Calculated properties

Task: estimate the DFT-LDA result for Ca5OS4 in I4/mmm.
Answer: direction-averaged hole mass mh (harmonic mean) 0.489 mₑ

Task: estimate the LAK result for YIn5N6 in P2/m (remark: doubtful).
Answer: direction-averaged hole mass mh (harmonic mean) 0.485 mₑ

Q: What does DFT (PBEsol) give for Mg2ZnO3 in P-3m1 (+2% [0001] uniaxial strain)?
A: The direction-averaged hole mass mh (harmonic mean) is 1.044 mₑ.

Task: estimate the DFT (PBE) result for TaSbO5 in I4mm (at 5 GPa) (remark: doubtful).
Answer: direction-averaged hole mass mh (harmonic mean) 1.472 mₑ